First-principles data

r2SCAN meta-GGA predicts that La2ZnAs4 (space group I-4m2, tetragonal) has a worst-axis resistivity scaling figure of merit ρ_0 × λ of 669 ×10⁻¹⁶ Ω m².

r2SCAN meta-GGA gives Ti2WFe5B2 (space group P4/mbm) a worst-axis resistivity scaling figure of merit ρ_0 × λ of 181 ×10⁻¹⁶ Ω m².

r²SCAN+rVV10 gives Hf2Te3 (space group C2/m) a worst-axis resistivity scaling figure of merit ρ_0 × λ of 101 ×10⁻¹⁶ Ω m².

r2SCAN meta-GGA predicts that Y3MgNi8 (space group R3m) has a worst-axis resistivity scaling figure of merit ρ_0 × λ of 18.6 ×10⁻¹⁶ Ω m².

r2SCAN meta-GGA predicts that Sc2Pt3In (space group P-3m1, trigonal) has a worst-axis resistivity scaling figure of merit ρ_0 × λ of 13.6 ×10⁻¹⁶ Ω m².

r2SCAN meta-GGA predicts that HfTi2P (space group Cmcm) has a worst-axis resistivity scaling figure of merit ρ_0 × λ of 28.2 ×10⁻¹⁶ Ω m².

r²SCAN+rVV10 predicts that La6GeAs2S3 (space group C2/m, monoclinic) has a worst-axis resistivity scaling figure of merit ρ_0 × λ of 27.5 ×10⁻¹⁶ Ω m².

r²SCAN+rVV10 predicts that CsYbS2 (space group R-3m) has a worst-axis resistivity scaling figure of merit ρ_0 × λ of 995 ×10⁻¹⁶ Ω m².

r2SCAN meta-GGA predicts that ZnGa4Al5 (space group Pmmm, orthorhombic) has a worst-axis resistivity scaling figure of merit ρ_0 × λ of 6.07 ×10⁻¹⁶ Ω m².

r2SCAN meta-GGA gives Mg3IrZn2 (space group P2/m, monoclinic) a worst-axis resistivity scaling figure of merit ρ_0 × λ of 18.7 ×10⁻¹⁶ Ω m².

r2SCAN meta-GGA gives Ag5AuIn2 (space group Pbam, orthorhombic) a worst-axis resistivity scaling figure of merit ρ_0 × λ of 11.6 ×10⁻¹⁶ Ω m².

r2SCAN meta-GGA gives Sr4PdAg3 (space group Pmm2, orthorhombic) a worst-axis resistivity scaling figure of merit ρ_0 × λ of 32.9 ×10⁻¹⁶ Ω m².

r2SCAN meta-GGA predicts that Pd3Cu5Au3 (space group Cm, monoclinic) has a worst-axis resistivity scaling figure of merit ρ_0 × λ of 14.9 ×10⁻¹⁶ Ω m².

r2SCAN meta-GGA gives Mn5Al2SiB2 (space group P4/mbm, tetragonal) a worst-axis resistivity scaling figure of merit ρ_0 × λ of 24.5 ×10⁻¹⁶ Ω m² and a spin polarization of the current of -13 %.

r2SCAN meta-GGA predicts that YAg3 (space group I4/mmm) has a worst-axis resistivity scaling figure of merit ρ_0 × λ of 17.8 ×10⁻¹⁶ Ω m².

r2SCAN meta-GGA gives Cu2Au3Ga2 (space group C2/m, monoclinic) a worst-axis resistivity scaling figure of merit ρ_0 × λ of 12.5 ×10⁻¹⁶ Ω m².

r2SCAN meta-GGA predicts that Ti4Se5S (space group C2/m, monoclinic) has a worst-axis resistivity scaling figure of merit ρ_0 × λ of 95.1 ×10⁻¹⁶ Ω m².

r2SCAN meta-GGA gives YCo2Sb2 (space group I4/mmm) a worst-axis resistivity scaling figure of merit ρ_0 × λ of 22.6 ×10⁻¹⁶ Ω m² and a spin polarization of the current of 39 %.

r2SCAN meta-GGA gives Ni2Zn (space group P2/m, monoclinic) a worst-axis resistivity scaling figure of merit ρ_0 × λ of 10.8 ×10⁻¹⁶ Ω m² and a spin polarization of the current of 35 %.

r2SCAN meta-GGA predicts that AgZnGa5 (space group C2/c, monoclinic) has a worst-axis resistivity scaling figure of merit ρ_0 × λ of 13.7 ×10⁻¹⁶ Ω m².

r2SCAN meta-GGA predicts that La2GeS5 (space group Pbam, orthorhombic) has a worst-axis resistivity scaling figure of merit ρ_0 × λ of 886 ×10⁻¹⁶ Ω m².

r2SCAN meta-GGA predicts that SrMg2Cu (space group Cmcm, orthorhombic) has a worst-axis resistivity scaling figure of merit ρ_0 × λ of 23.7 ×10⁻¹⁶ Ω m².

r2SCAN meta-GGA predicts that V3W13 (space group Amm2, orthorhombic) has a worst-axis resistivity scaling figure of merit ρ_0 × λ of 11.6 ×10⁻¹⁶ Ω m².

r2SCAN meta-GGA predicts that Ca2Rh2B (space group C2/c) has a worst-axis resistivity scaling figure of merit ρ_0 × λ of 37.3 ×10⁻¹⁶ Ω m².